First-principles data

4H-carborundum (P6<sub>3</sub>mc), C vacancy next to vanadium incorporated on the Si sublattice, 4H polytype, charge +2, spin 1/2, on the hexagonal site of C and the quasi-cubic site of Si, about Cs symmetry, nucleus: Si with 4 C at 1.88 to 1.91 Å, 3.31 Å from the atom with the most spin; hybrid DFT (HSE06) (remark: the isotropic part lacks core polarization); eigenvalue of A(²⁹Si) closest to zero: -24.4 MHz; intermediate-magnitude principal value of the ²⁹Si hyperfine tensor: -24.6 MHz; largest-magnitude principal value of the ²⁹Si hyperfine tensor: -30.7 MHz